Computed values

GFN1-xTB (tight binding) gives GaAl4PAs4 (space group R3m) (-2% biaxial strain in the (0001) plane) a strain-induced change in total energy of 7.877 meV per atom and an average in-plane stress (tensile positive) of -2.949 GPa.
vdW-DF2 predicts that LiBiO2 (space group P4mm) (+3% biaxial strain in the (100) plane) (remark: doubtful: the cell's symmetry or starting geometry may have kept it from a lower structure) has a strain-induced change in total energy of -1.026 meV per atom and an average in-plane stress (tensile positive) of -0.211 GPa.
WC predicts that wurtzite InN (-3.6% biaxial strain parallel to (11-20)) has a strain-induced change in total energy of 26.20 meV per atom and an average in-plane stress (tensile positive) of -7.100 GPa.
PET-OMat-S (machine-learned potential) predicts that Ta3S4 (space group No. 12) (+1% strain applied along the [100] axis) has a strain-induced change in total energy of 0.726 meV per atom and a uniaxial stress σ (positive in tension) of 1.321 GPa.